Simulation summary

[r2SCAN meta-GGA] BaPt₂Cu [R-3m]: wavelength (dip in reflectance) = 530 nm, reflectance (dip in reflectance) = 42 %
[r2SCAN meta-GGA] cubic ReO₃ [Pm-3m]: wavelength (dip in reflectance) = 500 nm, reflectance (dip in reflectance) = 0.0 %
[r2SCAN meta-GGA] Zr₂CuAs [P2₁/m]: wavelength (dip in reflectance) = 460 nm, reflectance (dip in reflectance) = 41 %
[r2SCAN meta-GGA] LaY₅Rh₆ [Immm]: wavelength (dip in reflectance) = 510 nm, reflectance (dip in reflectance) = 36 %
[r2SCAN meta-GGA] ScPt₆Al [P4/mmm]: wavelength (dip in reflectance) = 700 nm, reflectance (dip in reflectance) = 53 %
[r2SCAN meta-GGA] Ti4Sn2C [I4/mmm]: wavelength (dip in reflectance) = 560 nm, reflectance (dip in reflectance) = 44 %
[r2SCAN meta-GGA] ThOs₂Si₂ [I4/mmm]: wavelength (dip in reflectance) = 720 nm, reflectance (dip in reflectance) = 35 %
[r2SCAN meta-GGA] SrZn₃ [Cmcm]: wavelength (dip in reflectance) = 510 nm, reflectance (dip in reflectance) = 52 %
[r2SCAN meta-GGA] Y₄Zn₂InAl [R-3m]: wavelength (dip in reflectance) = 470 nm, reflectance (dip in reflectance) = 54 %
[r2SCAN meta-GGA] BaCaAu₄ [P6/mmm]: wavelength (dip in reflectance) = 400 nm, reflectance (dip in reflectance) = 31 %
[r2SCAN meta-GGA] MnAuAl₂ [P4/mmm]: wavelength (dip in reflectance) = 390 nm, reflectance (dip in reflectance) = 42 %
[r2SCAN meta-GGA] CaMg2Au2In2 [R-3m]: wavelength (dip in reflectance) = 540 nm, reflectance (dip in reflectance) = 44 %
[r²SCAN+U] SrFeOsO₆ [P312]: wavelength (dip in reflectance) = 660 nm, reflectance (dip in reflectance) = 19 %
[r2SCAN meta-GGA] CaScAgAu [F-43m]: wavelength (dip in reflectance) = 390 nm, reflectance (dip in reflectance) = 26 %
[r2SCAN meta-GGA] BaAlSi [Pnma]: wavelength (dip in reflectance) = 560 nm, reflectance (dip in reflectance) = 38 %
[r2SCAN meta-GGA] Fe5Rh [P4/mmm]: wavelength (dip in reflectance) = 470 nm, reflectance (dip in reflectance) = 53 %